| Compound | Symmetry | Method | Result |
|---|---|---|---|
| chalcopyrite MgSiAs₂ | - | first-order quasi-harmonic phonons in HSE06 (with r²SCAN's k-mesh correction) | HSE06 maximum directional coefficient of thermal expansion at 300 K 8.8 ppm/°C |
| GaSiPN4 | R-3 | first-order quasi-harmonic phonons in HSE06 (with r²SCAN's k-mesh correction) | HSE06 maximum directional coefficient of thermal expansion at 300 K 2.4 ppm/°C; maximum absolute principal thermal expansivity at 300 K from HSE06 2.4 ppm/°C |
| Ga₄Si₃P₃N₁₃ | P4̄3n | first-order quasi-harmonic phonons in HSE06 (with r²SCAN's k-mesh correction) | HSE06 maximum directional coefficient of thermal expansion at 300 K 2.5 ppm/°C; maximum absolute principal thermal expansivity at 300 K from HSE06 2.5 ppm/°C |
| Ga4SbSi3P3N12 | P-43n | first-order quasi-harmonic phonons in HSE06 (with r²SCAN's k-mesh correction) | HSE06 maximum directional coefficient of thermal expansion at 300 K 2.0 ppm/°C; maximum absolute principal thermal expansivity at 300 K from HSE06 2 ppm/°C |